TiSi3O8 (space group R-3m) (R-3m-ordered, unlike-pair fraction 50%) was studied in PBE, where its calculated band gap Eg equals 4.14 eV.